In3GaTe4 (I422)
functional: LDA
ΔHf: -0.23 eV/atom

HfZrRu2Sb2 (R3m)
functional: PBEsol
unit cell dimension a: 4.425 Å
c lattice constant: 21.69 Å
density ρ: 9.687 g/cm3
mean nearest-neighbour (NN) spacing: 2.703 Å
shortest nearest-neighbor distance: 2.696 Å